Computed values

According to GFN1-xTB (tight binding), Al4P3As (space group I-42m) (-0.5% biaxial strain in the (001) plane) has an E_strained − E_unstrained of 0.329 meV per atom and an average of the two in-plane principal stresses (tension taken as positive) of -0.502 GPa.
According to PET-OMat-S (machine-learned potential), ordered In0.5Ga0.5P (space group P3m1, #156) (uniaxially strained by +2% along [11-20]) has an E_strained − E_unstrained of 2.707 meV per atom and a tension-positive uniaxial stress of 1.830 GPa.
According to SevenNet-l3i5 (machine-learned potential), thorium titanate (ThTi2O6) (space group C2/m, #12) (uniaxially strained by +1% along [001]) has an E_strained − E_unstrained of 0.850 meV per atom and a tension-positive uniaxial stress of 2.050 GPa.
At the MACE-MPA-0+D3(BJ) (machine-learned potential) level, trigonal elemental selenium (-1% equibiaxial strain in (0001)) (remark: doubtful: it relaxed to a cell whose proportions differ from the given one's by over 8%) shows an E_strained − E_unstrained of 0.418 meV per atom and an average of the two in-plane principal stresses (tension taken as positive) of -0.239 GPa.
At the PET-OMAD-S (machine-learned potential) level, Ti2Nb2CN3 (space group Pmmm, #47) (ε_biax = +2% in the (100) plane, all other strains zero) shows an E_strained − E_unstrained of 16.34 meV per atom and an average of the two in-plane principal stresses (tension taken as positive) of 12.30 GPa.
According to PET-OMat-S (machine-learned potential), VCr3Si4 (space group R3, #146) (+1.6% equibiaxial strain in (0001)) has an E_strained − E_unstrained of 6.532 meV per atom and an average of the two in-plane principal stresses (tension taken as positive) of 5.120 GPa.
At the GGA-PBE level, willemite-II trisilicon tetranitride (uniaxially strained by -3% along [001]) shows an E_strained − E_unstrained of 6.666 meV per atom and a tension-positive uniaxial stress of -7.184 GPa.
According to GGA-PBEsol, AgAlSSe (space group R3m, #160) (-3% equibiaxial strain in (0001)) has an E_strained − E_unstrained of 11.09 meV per atom and an average of the two in-plane principal stresses (tension taken as positive) of -2.388 GPa.
According to MACE-MPA-0 (machine-learned potential), GaAlN2 (space group P3m1) (-0.5% uniaxial strain along [1-100]) has an E_strained − E_unstrained of 0.239 meV per atom and a tension-positive uniaxial stress of -1.375 GPa.
According to PBE+D3(BJ), TaMo3S8 (space group P-6m2, #187) (ε_biax = +3% in the (0001) plane, all other strains zero) (remark: doubtful) has an E_strained − E_unstrained of 24.24 meV per atom.
According to SevenNet-0 (machine-learned potential), RuNi3Ge3Si (space group Pm, #6) (ε_biax = +2.4% in the (001) plane, all other strains zero) (remark: doubtful: it relaxed to a cell whose proportions differ from the given one's by over 8%) has an E_strained − E_unstrained of 14.96 meV per atom and an average of the two in-plane principal stresses (tension taken as positive) of 6.821 GPa.
At the PET-OMat-S+D3(BJ) (machine-learned potential) level, Cd2ZnSTe2 (space group Imm2, #44) (-2% equibiaxial strain in (001)) shows an E_strained − E_unstrained of 3.389 meV per atom and an average of the two in-plane principal stresses (tension taken as positive) of -0.977 GPa.
According to SevenNet-l3i5+D3(BJ) (machine-learned potential), ZnAl2SnO6 (space group P-3m1, #164) (+2% equibiaxial strain in (0001)) has an E_strained − E_unstrained of 7.325 meV per atom and an average of the two in-plane principal stresses (tension taken as positive) of 4.993 GPa.
According to PET-OMAD-S (machine-learned potential), Ga6AlAs7 (space group R3m, #160) (uniaxially strained by +3% along [1-100]) has an E_strained − E_unstrained of 6.218 meV per atom and a tension-positive uniaxial stress of 2.906 GPa.
At the PET-MAD-S 1.6 (machine-learned potential) level, Au2In (space group Amm2) (+3% biaxial strain in the (001) plane, other dimensions held) shows an E_strained − E_unstrained of 19.52 meV per atom and an average of the two in-plane principal stresses (tension taken as positive) of 4.800 GPa.
According to PET-OMAD-S (machine-learned potential), Ta3CN2 (space group Pmm2) (-2.4% uniaxial strain along [100]) has an E_strained − E_unstrained of 12.29 meV per atom and a tension-positive uniaxial stress of -14.54 GPa.
At the PET-MAD-S 1.6 (machine-learned potential) level, Na2MoO4 (space group Fd-3m) (-0.75% biaxial strain in the (111) plane) shows an E_strained − E_unstrained of 0.480 meV per atom and an average of the two in-plane principal stresses (tension taken as positive) of -0.775 GPa.
According to GGA-PBEsol, a two-dimensional (2D) nanosheet of germanium(II) selenide (GeSe) (-1% equibiaxial in-plane strain) has an E_strained − E_unstrained of 2.301 meV per atom and an average in-plane stress (tensile positive) of -0.799 N/m.
According to SevenNet-0 (machine-learned potential), manganese(II) chromite (MnCr2O4) (space group F-43m, #216) (ε_biax = +2% in the (001) plane, all other strains zero) has an E_strained − E_unstrained of 7.845 meV per atom and an average of the two in-plane principal stresses (tension taken as positive) of 5.343 GPa.
According to GGA-PBE, PbZrO3 (space group P4mm) (+1.5% biaxial strain in the (100) plane) has an E_strained − E_unstrained of 3.681 meV per atom and an average of the two in-plane principal stresses (tension taken as positive) of 2.737 GPa.
At the rev-vdW-DF2 level, ordered W0.5Mo0.5S0.5Te1.5 (space group Imm2, #44) (-3% equibiaxial strain in (010)) (remark: doubtful) shows an E_strained − E_unstrained of 24.82 meV per atom.
According to r²SCAN, Heusler TiFe2Sn (space group Fm-3m) (-2.4% biaxial strain in the (001) plane) has an E_strained − E_unstrained of 21.41 meV per atom and an average of the two in-plane principal stresses (tension taken as positive) of -10.62 GPa.
At the GGA-PBE level, diopside (CaMgSi2O6) (space group C2/c) (+0.75% uniaxial strain along [010]) shows an E_strained − E_unstrained of 0.250 meV per atom and a tension-positive uniaxial stress of 1.010 GPa.
According to MACE-MPA-0 (machine-learned potential), TiRuIr2O8 (space group Pmmm, #47) (ε_biax = +2% in the (001) plane, all other strains zero) has an E_strained − E_unstrained of 15.17 meV per atom and an average of the two in-plane principal stresses (tension taken as positive) of 10.51 GPa.
According to GGA-PBEsol, 4H-zinc monosulfide (+1.2% equibiaxial strain in (0001)) has an E_strained − E_unstrained of 2.296 meV per atom and an average of the two in-plane principal stresses (tension taken as positive) of 1.855 GPa.
At the GGA-PBEsol level, Cd4HgTe5 (space group I-4) (-1% biaxial strain in the (001) plane) shows an E_strained − E_unstrained of 0.880 meV per atom and an average of the two in-plane principal stresses (tension taken as positive) of -0.412 GPa.
At the GGA-PBE level, Cd5Se3Te2 (space group Imm2) (+1.12% shear strain between [100] and [001]) shows an E_strained − E_unstrained of 0.254 meV per atom and a τ_shear of 0.227 GPa.
According to GGA-PBEsol, ordered AlSb0.25P0.75 (space group P-43m, #215) (+2% strain along the [001] axis, no transverse cell relaxation) has an E_strained − E_unstrained of 3.128 meV per atom and a tension-positive uniaxial stress of 2.219 GPa.
According to MACE-MPA-0 (machine-learned potential), GaAlNP (space group Pmm2, #25) (uniaxially strained by +1% along [100]) has an E_strained − E_unstrained of 0.565 meV per atom and a tension-positive uniaxial stress of 1.181 GPa.
According to GGA-PBE, ordered K3Ta0.5Nb0.5Se8 (space group C2, #5) (-2% equibiaxial strain in (001)) has an E_strained − E_unstrained of 1.835 meV per atom and an average of the two in-plane principal stresses (tension taken as positive) of -0.457 GPa.
At the GGA-PBEsol level, ordered Ba0.5Ca0.5Mg2As2 (space group P2/m, #10) (-2.4% equibiaxial strain in (001)) shows an E_strained − E_unstrained of 9.743 meV per atom and an average of the two in-plane principal stresses (tension taken as positive) of -2.689 GPa.
According to PET-OMAD-S (machine-learned potential), NbZrTi2Si4 (space group Pmmm, #47) (uniaxially strained by +2.4% along [001]) has an E_strained − E_unstrained of 4.213 meV per atom and a tension-positive uniaxial stress of 3.522 GPa.